Calculated properties

r2SCAN+rVV10 gives the etch step (*O)3SiF + HF(g) → (*O)2SiF2 + *OH (HF breaking the Si-O back bond) on silanol-terminated alpha-cristobalite SiO$_{2}$ (101) surface, 4.9 OH nm⁻², all single silanols (1.63 nm² supercell) a length of the Si–F bond formed in the reaction, in the product geometry of 1.58 Å and a length of the O–H bond formed in the reaction, in the product geometry of 0.96 Å.